DFT results

With r2SCAN+SOC, we obtain for Na2AlH5 (sodium aluminum hydride) (space group P4/mmm) a calculated band gap Eg of 2.45 eV. Calculations on SeTe5Zn6 (space group I222) with DFT (LDA) yield a calculated band gap Eg of 0.30 eV.